DFT results

amorphous InGaZnO4 of low density (4.75 g/cm³), O atom (bonded to 1 In, 1 Ga and 1 Zn; 3.02 Å from the defect) at an O vacancy (charge +2; the missing O was bonded to 1 In and 2 Ga; nearest metals In at 2.5 Å, Ga at 2.6 Å, Ga at 2.8 Å, Zn at 3.3 Å and Zn at 3.3 Å) | r2SCAN (remark: not checked against measurements; a learned potential made the glass; without the cell's charged background, about 0.2 eV higher per unit of positive charge; with the core hole its sign may differ) | initial-state O 1s core-level binding energy shift relative to the O average in the defect-free film 0.33 eV | O 1s binding energy shift in the initial-state approximation, relative to the same atom without the defect 0.62 eV
amorphous Ga-Zn mixed oxide with a molar Ga-to-Zn ratio of 1:2, O atom (bonded to 2 Ga and 1 Zn; to 3 Ga without the defect; 3.82 Å from the defect) at interstitial H (charge -1; as a hydroxyl; nearest metals Ga at 2.3 Å, Zn at 2.4 Å, Ga at 2.7 Å, Ga at 2.8 Å and Zn at 2.9 Å) | r2SCAN (remark: not checked against measurements; a learned potential made the glass; metals trap two of the electrons, and in HSE06 such forms are almost never as stable as charge +1; without the cell's charged background, about 0.2 eV higher per unit of positive charge; with the core hole its sign may differ) | initial-state O 1s core-level binding energy shift relative to the O average in the defect-free film -0.58 eV | O 1s binding energy shift in the initial-state approximation, relative to the same atom without the defect -1.01 eV
a-InGaZnO (In:Ga:Zn = 4:2:3), O atom (bonded to 3 In and 1 Ga; to 3 In without the defect; 3.32 Å from the defect) at an O vacancy (charge +2; the missing O was bonded to 2 In, 1 Ga and 1 Zn; nearest metals Zn at 1.8 Å, Ga at 2.5 Å, In at 2.6 Å, In at 2.7 Å and Zn at 3.5 Å) | r2SCAN (remark: not checked against measurements; a learned potential made the glass; the structure isn't a minimum in HSE06; without the cell's charged background, about 0.2 eV higher per unit of positive charge; with the core hole its sign may differ) | initial-state O 1s core-level binding energy shift relative to the O average in the defect-free film 0.21 eV | O 1s binding energy shift in the initial-state approximation, relative to the same atom without the defect 0.58 eV
a-InGaZnO (In:Ga:Zn = 4:1:1), O atom (of a hydroxyl; neighbours In at 2.11 Å (which has 5 O), In at 2.15 Å (5 O); H at 0.990 Å; 0.99 Å from the defect) at interstitial H (charge +1; as a hydroxyl; nearest metals In at 2.6 Å, In at 2.6 Å, In at 2.7 Å, In at 3.2 Å and In at 3.5 Å) | r2SCAN (remark: not checked against measurements; a learned potential made the glass; the structure isn't a minimum in HSE06; without the cell's charged background, about 0.2 eV higher per unit of positive charge; with the core hole its sign may differ) | initial-state O 1s core-level binding energy shift relative to the O average in the defect-free film 0.41 eV | O 1s binding energy shift in the initial-state approximation, relative to the same atom without the defect 0.87 eV
amorphous In-Ga-Zn oxide (In:Ga:Zn = 2:1:1), O atom (bonded to 3 Ga and 1 Zn; to 2 Ga and 1 Zn without the defect; 2.80 Å from the defect) at interstitial H (charge -1; as a hydroxyl; nearest metals Ga at 2.4 Å, Ga at 2.7 Å, In at 2.7 Å, Ga at 2.8 Å and Ga at 3.1 Å) | r2SCAN (remark: not checked against measurements; a learned potential made the glass; the structure isn't a minimum in HSE06; it may ionize in a larger cell; metals trap two of the electrons, and in HSE06 such forms are almost never as stable as charge +1; without the cell's charged background, about 0.2 eV higher per unit of positive charge; with the core hole its sign may differ) | initial-state O 1s core-level binding energy shift relative to the O average in the defect-free film 0.11 eV | O 1s binding energy shift in the initial-state approximation, relative to the same atom without the defect 0.07 eV
a-InGaZnO (In:Ga:Zn = 2:1:3), O atom (bonded to 1 In, 1 Ga and 2 Zn; to 1 Ga and 2 Zn without the defect; 3.71 Å from the defect) at an O vacancy (charge +2; the missing O was bonded to 1 In, 1 Ga and 2 Zn; nearest metals Zn at 1.8 Å, In at 2.1 Å, Zn at 2.5 Å, Ga at 2.7 Å and Zn at 3.1 Å) | r2SCAN (remark: not checked against measurements; a learned potential made the glass; includes a lasting rearrangement of the glass; without the cell's charged background, about 0.2 eV higher per unit of positive charge; with the core hole its sign may differ) | initial-state O 1s core-level binding energy shift relative to the O average in the defect-free film 0.51 eV | O 1s binding energy shift in the initial-state approximation, relative to the same atom without the defect 0.14 eV
a-InGaZnO (In:Ga:Zn = 3:1:2), O atom (bonded to 2 In and 2 Zn; 2.55 Å from the defect) at an O vacancy holding one H (charge -1; as H on metal; the missing O was bonded to 3 In and 1 Zn; nearest metals Zn at 1.7 Å, In at 2.1 Å, In at 2.4 Å, In at 2.5 Å and In at 3.5 Å) | r2SCAN (remark: not checked against measurements; a learned potential made the glass; it may ionize in a larger cell; metals trap two of the electrons, and in HSE06 such forms are almost never as stable as charge +1; without the cell's charged background, about 0.2 eV higher per unit of positive charge; with the core hole its sign may differ) | initial-state O 1s core-level binding energy shift relative to the O average in the defect-free film 0.36 eV | O 1s binding energy shift in the initial-state approximation, relative to the same atom without the defect 0.26 eV
amorphous In-Ga-Zn oxide (In:Ga:Zn = 1:4:1), O atom (bonded to 3 Ga; 2.77 Å from the defect) at an O vacancy holding one H (charge +1; as H on metal; the missing O was bonded to 1 In and 2 Ga; nearest metals Ga at 1.9 Å, In at 2.5 Å, Ga at 2.9 Å, Ga at 2.9 Å and Ga at 3.3 Å) | r2SCAN (remark: not checked against measurements; a learned potential made the glass; without the cell's charged background, about 0.2 eV higher per unit of positive charge; with the core hole its sign may differ) | initial-state O 1s core-level binding energy shift relative to the O average in the defect-free film 0.48 eV | O 1s binding energy shift in the initial-state approximation, relative to the same atom without the defect -0.05 eV